Simulation summary

formula; symmetry; case; functional; remark; result
3R-CuLaO2; -; cobalt substitutional on copper (Co_Cu); r²SCAN with HSE06 band edges; -; "charge-state transition level (+1/0) referenced to the VBM 1.24 eV; charge-state transition level (+1/0) under the CBM 2.62 eV; charge-state transition level (0/-2) referenced to the VBM 3.60 eV; charge-state transition level (0/-2) under the CBM 0.27 eV"
ZrO2; P42/nmc; Ge on Zr's site; r²SCAN with HSE06 band edges; further charges may be stable; "number of singly occupied orbitals in the +4 charge state 0.00; number of singly occupied orbitals in the +3 charge state 1; number of singly occupied orbitals in the 0 charge state 0.00; number of singly occupied orbitals in the -2 charge state 0.00"
Y2HfO5; Cmcm; (100) surface, ending in Y2HfO5 over Y2HfO5, from the bulk band edges; HSE06; -; E_vac − E_CBM 0.52 eV
NpSi; Cmcm; (021) surface, ending in Np over Si; r2SCAN; -; local moment on the neptunium atoms nearest the surface 3.82 Bohr magnetons